DFT results

formula & space group & system & functional & remark & result \\
\hline
Li3SbO4 & C2/m & - & optPBE-vdW & - & lowest zone-center optical phonon frequency (negative if imaginary) 198.1 cm⁻¹ \\
Ca3Sc2O6 & I4/mmm & - & PBEsol & - & lowest zone-center optical phonon frequency (negative if imaginary) -108.1 cm⁻¹; ε∞ (isotropic average) 4.149; mean long-wavelength refractive index 2.037; Δn (ne − no) -0.008 \\
Sr5Bi2OSe & P4/mmm & - & MACE-MPA-0 (machine-learned potential) & - & lowest zone-center optical phonon frequency (negative if imaginary) 26.50 cm⁻¹ \\
Ge2SnSSe2 & Imm2 & - & PET-OMat-S (machine-learned potential) & - & lowest zone-center optical phonon frequency (negative if imaginary) -128.0 cm⁻¹ \\
Ba4RuAu & C2/m & - & MACE-MPA-0 (machine-learned potential) & - & lowest zone-center optical phonon frequency (negative if imaginary) 29.60 cm⁻¹ \\
C20H14F4O4 & P-1 & 2 GPa & r2SCAN+D3(BJ) & - & lowest zone-center optical phonon frequency (negative if imaginary) 44.82 cm⁻¹ \\
LiTlO & C2/m & - & rVV10 & - & lowest zone-center optical phonon frequency (negative if imaginary) 36.08 cm⁻¹ \\
Ir4Zn3Si & I4/mmm & - & PBEsol & - & lowest zone-center optical phonon frequency (negative if imaginary) 87.42 cm⁻¹ \\
CuW8 & I4/mmm & - & EAM (force field) & - & lowest zone-center optical phonon frequency (negative if imaginary) 108.7 cm⁻¹ \\
BaInSn4 & Immm & - & MACE-MPA-0 (machine-learned potential) & - & lowest zone-center optical phonon frequency (negative if imaginary) 39.01 cm⁻¹ \\
Ba3Al2Ge2 & Immm & - & HISS & - & lowest zone-center optical phonon frequency (negative if imaginary) 53.65 cm⁻¹ \\
Sc4ZrCd5 & P4/mmm & - & HSE06 & - & lowest zone-center optical phonon frequency (negative if imaginary) 57.57 cm⁻¹ \\
LiZrPd2 & P6_3/mmc & - & PBEsol & - & lowest zone-center optical phonon frequency (negative if imaginary) 76.76 cm⁻¹ \\
Mo3Au5 & Pmm2 & - & PET-OMat-S (machine-learned potential) & - & lowest zone-center optical phonon frequency (negative if imaginary) 59.93 cm⁻¹ \\
AuIn5S4Se4 & P-42m & - & r2SCAN & - & lowest zone-center optical phonon frequency (negative if imaginary) -36.88 cm⁻¹ \\
Cd4ZnSe5 & R-3m & - & SevenNet-l3i5 (machine-learned potential) & - & lowest zone-center optical phonon frequency (negative if imaginary) -52.43 cm⁻¹ \\
Y2CoWO6 & R-3 & - & PET-OMat-S (machine-learned potential) & - & lowest zone-center optical phonon frequency (negative if imaginary) -90.75 cm⁻¹ \\
C14H8S6 & P2_1/c & 1 GPa & HSE06+D3(BJ) & doubtful: the cell isn't fully relaxed & lowest zone-center optical phonon frequency (negative if imaginary) 16.69 cm⁻¹ \\
gray arsenic & R-3m & +2% axial strain along [1-100] at fixed cross-section & vdW-DF3-opt2 & - & lowest zone-center optical phonon frequency (negative if imaginary) 163.6 cm⁻¹ \\
Na2SO3 (sodium sulphite) & P2_1/c & - & SevenNet-0 (machine-learned potential) & - & lowest zone-center optical phonon frequency (negative if imaginary) 52.49 cm⁻¹ \\
MgCoFe2B & P4/mmm & - & PET-OMat-S (machine-learned potential) & - & lowest zone-center optical phonon frequency (negative if imaginary) 64.56 cm⁻¹ \\
Ca2ZnO3 & P-3m1 & - & SevenNet-0+D3(BJ) (machine-learned potential) & - & lowest zone-center optical phonon frequency (negative if imaginary) 107.2 cm⁻¹ \\
Cd2HgSe2Te & P3m1 & - & Stillinger-Weber (force field) & - & lowest zone-center optical phonon frequency (negative if imaginary) 42.48 cm⁻¹ \\
Cs2CrClBr5 & I4mm & - & PET-OMat-S (machine-learned potential) & - & lowest zone-center optical phonon frequency (negative if imaginary) 32.67 cm⁻¹ \\